binary-encounter-Bethe (BEB) theory on G0W0 levels//ωB97X-D3(BJ) predicts that gaseous MoMe5 (name: pentamethylmolybdenum) (remark: not checked against measurements) has an electron-impact ionisation rate coefficient for Maxwellian electrons at kT = 2 eV of 9.6e-16 m³/s, an electron-impact ionisation rate coefficient for Maxwellian electrons at kT = 3 eV of 6.6e-15 m³/s, an electron-impact ionisation rate coefficient for Maxwellian electrons at kT = 5 eV of 3.9e-14 m³/s and an electron-impact ionisation rate coefficient for Maxwellian electrons at kT = 10 eV of 1.8e-13 m³/s.
HSE06 on r²SCAN+rVV10 geometries predicts that polar orthorhombic (Pca21) Hf0.5Zr0.5O2 with Y on 12.5% of the cation sites and compensating vacancies on 3.12% of the O sites ((111) film at +2% biaxial strain, one quasi-random Hf14Zr14Y4O62 cell, uniform polarization reversal with oxygen crossing the cation planes, through Pbcm) (remark: the polar phase is strongly distorted) has a theoretical bandgap (at the transition state) of 4.80 eV.
r²SCAN on r²SCAN+rVV10 geometries predicts that a surface Cu atom (bonded to 9 Cu, and to 2 C of the adsorbate; 0.2 Å above the adsorbate-free surface's top heavy atom) beside intact adsorbed tricarbonyl(1,3-cyclohexadiene)ruthenium on bare Cu(111) surface (coverage 1.14 per nm²) (remark: partly dissociated, with a bond stretched by over 18%; at best metastable, as a reacted form is lower) has a ground-state Bader charge of Cu of 0.12 e and an atoms-in-molecules (AIM) charge on Cu with the core vacancy present and its charge counted of 0.61 e.
LC-ωPBE-D3(BJ)/SMD//B3LYP-D4 predicts that the SiH2(GeH3)-GeH3 + HO2⁻ reaction in aqueous solution (Si–Ge bond oxidation, SiGe cluster model) (no further explicit waters, etchant at 1 mol/L, an alternative to the lowest path found, multistep oxidation) (remark: this method missed its lab check; rough, as a constrained structure stands in for a saddle; with so few waters the barrier may be far off; ωB97M-V's barriers for Ge and SiGe are far above those from measured etch rates) has a Gibbs free energy barrier at 25 °C (largest rise from the reactants or any preceding minimum) of 68.4 kJ/mol.
HSE06 on r²SCAN geometries gives an O atom (bonded to 1 In and 3 Ga; 3.56 Å from the defect) at an O vacancy holding one H (charge -1; as H on metal; the missing O was bonded to 3 In and 1 Ga; nearest metals Ga at 1.8 Å, In at 2.2 Å, In at 2.4 Å, In at 2.7 Å and Ga at 2.8 Å) in amorphous ternary oxide containing indium and gallium in a mole ratio of 1 to 2 (remark: such values missed their lab check; a learned potential made the glass; metals trap two of the electrons, and in HSE06 such forms are almost never as stable as charge +1; includes a lasting rearrangement of the glass) an electric quadrupole coupling constant C_Q of the O-17 nucleus of -3.15 MHz.
r²SCAN gives an O atom (bonded to 3 In and 1 Zn; 3.99 Å from the defect) at an O vacancy (charge 0; the missing O was bonded to 3 In; nearest metals In at 1.8 Å, In at 1.9 Å, In at 2.4 Å, Zn at 3.0 Å and In at 3.8 Å) in amorphous ternary oxide containing indium and zinc in a mole ratio of 5 to 1 (remark: such values missed their lab check; a learned potential made the glass) an electric quadrupole coupling constant C_Q of the O-17 nucleus of 1.45 MHz and an EFG asymmetry parameter η of 0.79.
r²SCAN predicts that a Ga atom (bonded to 5 O; 2.62 Å from the defect) at interstitial H (charge -1; as H on metal; nearest metals In at 1.9 Å, In at 1.9 Å, Ga at 2.6 Å, In at 3.2 Å and Ga at 3.3 Å) in amorphous In-Ga oxide (In:Ga = 2:1) (remark: not checked against measurements; a learned potential made the glass; usually not the lowest form at this charge; includes a lasting rearrangement of the glass; without the cell's charged background, about 0.2 eV higher per unit of positive charge; with the core hole its sign may differ) has a Ga 1s binding energy shift without final-state effects, relative to the Ga average in the defect-free film of -0.35 eV and an initial-state chemical shift of the Ga 1s XPS binding energy from the same atom's defect-free value of 0.21 eV.
DD-r²SCAN predicts that N on O's site next to Si on In's site in bixbyite In2O3 [Ia-3] (in its lowest form at each charge) (remark: not checked against measurements) has a P_min (q = +4, E_F at VBM), lowest principal value of the elastic dipole tensor P_ij (P > 0 for expansion) of 4.4 eV, an elastic dipole tensor, middle principal component, q = +4, E_F at VBM, positive if the defect expands the lattice of 9.5 eV and an elastic dipole tensor, max. principal value (q = +4, E_F at VBM, > 0 for expansion) of 18.5 eV.
r²SCAN gives Co on the Si site at the (011) twin boundary in MnP-type NiSi (3.01 solute atoms per nm²) (remark: the solute's site lies off the boundary plane) a shortest Co–Ni interatomic distance of 2.40 Å, a shortest Co–Si interatomic distance of 2.44 Å, a Co solute Bader net charge of 0.23 e, a Δδ_n (normal expansion, relative to clean GB) of -0.06 Å and a Co solute magnetic moment of 1.88 μ_B.
HSE gives missing O atom with H added, near the boundary of amorphous La2O3 on amorphous SiO2 (0.5 Å into the amorphous La2O3 from interface 1) (remark: one site in one model; the defect moves or rebonds away from this site; a lower state of another sort isn't counted; a lower structure may be missing; the passivant doesn't stay bonded at the defect; a nearby site is lower; includes a wider rearrangement of the stack; an unsure charge correction; not checked against measurements) an E_b(H) at E_F = E_V of a-La2O3 (vs. free H atom, E_b > 0 means bound) of 5.61 eV.
optB88-vdW//rev-vdW-DF2 predicts that the reaction AlH3(N(CH3)3)* → AlH3* + N(CH3)3* on Al-terminated γ-TiAl(110) precovered with 6.6 I per nm² (1.37 nm² cell) (remark: the same calculation in rev-vdW-DF2 missed its lab check on clean surfaces' barriers; the layer rearranges into a higher form than its reference, and a lower one may exist; it may split as it lands; the surface itself rearranges; may include a further rebuilding of the surface; no saddle, and the path may rise further) has a barrier along the proposed path, relative to the adsorbed reactant of 1.02 eV.
HSE predicts that O-site N neighboring Zr-site Sc in monoclinic O2Zr [No. 14] (charge -1, spin 1/2, on the O site with 4 Zr at a mean 2.21 Å, about C1 symmetry, nucleus: Sc with 6 O at 2.03 to 2.26 Å and 1 N at 2.56 Å, part of the defect, 2.56 Å from the atom with the most spin) (remark: transition-metal guests' couplings missed their lab check; this charge is never the stable one) has an isotropic ⁴⁵Sc hyperfine coupling constant A_iso of -1.49 MHz and a (A_∥ − a_iso)/2 for the ⁴⁵Sc nucleus of 5.50 MHz.
r²SCAN gives a Ga atom (bonded to 5 O; 3.92 Å from the defect) at interstitial H (charge +1; as a hydroxyl; nearest metals Ga at 2.3 Å, Ga at 2.6 Å, Ga at 2.8 Å, Ga at 2.8 Å and Ga at 2.8 Å) in amorphous ternary oxide containing indium and gallium in a mole ratio of 1 to 5 (remark: not checked against measurements; a learned potential made the glass; without the cell's charged background, about 0.2 eV higher per unit of positive charge; with the core hole its sign may differ) a Ga 1s binding energy shift without final-state effects, relative to the Ga average in the defect-free film of 0.00 eV and an initial-state chemical shift of the Ga 1s XPS binding energy from the same atom's defect-free value of 0.09 eV.
RPBE//rev-vdW-DF2 predicts that the reaction RhCp(CO)2* → Rh(cyclo[CCHCHCHCH])(CO)2* + H* on Rh(111) precovered with 7.6 CO per nm² (1.57 nm² cell) has a transition-state energy relative to the adsorbed reactant of 1.58 eV, an apparent activation barrier, referenced to the gas-phase reactant of 1.52 eV and a difference in gas-referenced transition-state energy between the covered and clean surfaces (covered − clean) of 1.77 eV.
r²SCAN predicts that a substitutional Si impurity neighboring a substitutional Si impurity in α-Ge (at the measured lattice, charge 0, D3d symmetry, local vibrational mode: the 3rd highest of 3, shared by the defect's Si and Si, 2-fold degenerate) has a mode KE fraction on one Ge at 2.42 Å from defect Si (3rd highest of 4 values) of 0.04 and a 4th highest kinetic energy distribution (KED) fraction among the 4 germanium atoms 2.42 Å from the defect's silicon of 0.04.
r²SCAN gives Ta-site Sc in Si2Ta [No. 180] (rich limits set by the pure elements or spontaneous vacancies, ignoring other compounds) (remark: not checked against measurements) a defect formation energy of dissolved Sc, Ta-rich chemical potentials, bulk Sc reference of 0.24 eV and a defect formation energy of dissolved Sc, Si-rich chemical potentials, bulk Sc reference of -1.14 eV.